DFT results

Within rev-vdW-DF2//r2SCAN+rVV10, the reaction O-SiMe2(NMe2)* + H2O → O-SiMe2(OH)* + HNMe2 (co-reactant's ligand exchange; following O-H* + SiMe2(NMe2)2 → O-SiMe2(NMe2)* + HNMe2; the grafted Si is bonded to one O of the surface) on amorphous SiO2 surface with an OH density of 4.1 nm⁻² (lateral cell area of 1.45 nm²) (remark: not checked against measurements; one patch of a glass that a learned potential made) is found to have an adsorption energy before reaction (negative if bound) of -0.54 eV, a reaction energy (from the separated reactants to the separated products) of -0.38 eV, a reaction energy (from the separated reactants to the adsorbed products, before desorption) of -0.69 eV and a desorption energy of the gaseous product of 0.31 eV.
Within rev-vdW-DF2//r2SCAN+rVV10, the etch step (*Si)2(*SiH)GeF + HF(g) → (*Si)(*SiH)GeF2 + *SiH (HF breaking the Ge-Si back bond; Ge in place of the reacting Si atom) on Si(100)-(2×1), with one H on each dimer atom (1.18 nm² cell) (remark: not checked against measurements) is found to have an adsorption energy before reaction (negative if bound) of -0.51 eV and a reaction energy (from the separated reactants to the product) of 0.01 eV.